DFT results

With HSE06 on r2SCAN geometries, we obtain for an O atom (bonded to 3 In and 1 Ga; 2.69 Å from the defect) at interstitial H (charge -1; as a hydroxyl; nearest metals Ga at 2.4 Å, In at 2.5 Å, Ga at 2.5 Å, Zn at 2.6 Å and Zn at 2.6 Å) in amorphous phase of In-Ga-Zn-O with 5:1:6 cation stoichiometry (remark: such values missed their lab check; a learned potential made the glass; it may ionize in a larger cell; metals trap two of the electrons, and in HSE06 such forms are almost never as stable as charge +1; includes a lasting rearrangement of the glass) a C_Q(¹⁷O) of 1.95 MHz. Calculations on an ordered monolayer of the carboxylic acid C13H10O2 (R-COOH → RCOO* + H*, R = biphenyl-4-yl, H* on a surface anion) on bare AlN(10-10) with rev-vdW-DF2 (remark: not checked against measurements; a small difference, which magnifies errors) yield an incremental reaction energy per added molecule (2.59 → 3.24 nm⁻², negative if exothermic) of -5.7 eV and an incremental reaction energy per added molecule (3.24 → 4.32 nm⁻², negative if exothermic) of -3.1 eV. Calculations on the reaction SiH3CH3* → CH3* + SiH3* on Si-terminated C54-TiSi2(111) precovered with 17.6 Ti per nm² (slab cell with a surface area of 1.36 nm²) with harmonic transition-state theory on rev-vdW-DF2 (remark: this method missed its lab check on clean surfaces' barriers; the program warned about an electronic state; an adsorbed state may be short-lived; the barrier may be far too high, as the path may not begin at the reactant's lowest pose; the path may rise further; only an estimate, as no saddle converged; further bonds break past the saddle) yield a 300 °C reverse rate constant per site at unit coverages, log10(k/s⁻¹) of -6.9. Calculations on the aqueous reaction between the HF2⁻ anion and SiF3-C(SiH3)3 (a cluster analogue of SiC or SiCO) that breaks the Si–C linkage (3 additional explicit water molecules, 1 M etchant, associative mechanism) with r2SCAN-D4/SMD//B3LYP-D4 (remark: this method missed its lab check) yield a G(reactant complex) − G(separated reactants) at 25 °C of 31.8 kJ/mol, a relative free energy ΔG of the adduct IM1 at 25 °C (separated reactants taken as zero) of -5.9 kJ/mol, a ΔG(TS2, Si–F formation + H transfer) vs. separated reactants at 25 °C of 1.9 kJ/mol, a free energy of intermediate 2 (an adduct) with respect to the isolated reactants at 25 °C of -8.0 kJ/mol, a Gibbs energy at 25 °C of the third reaction intermediate (bond broken, new group bonded to the center) minus that of the separated reactants of 55.6 kJ/mol and a relative free energy of the product complex (PC) at 25 °C, with the sum of the isolated reactants set to zero of -120.5 kJ/mol.